formula  space group  functional  formation energy referenced to the P63/mmc phases of NaBeP and NaBeAs [meV per atom]
AsBe2Na2P  C2/m  SCAN  2.395